Simulation summary

We ran r2SCAN on Au3In on 4H-SiC(000-1) and found that its interface energy per unit area is 1.39 J/m².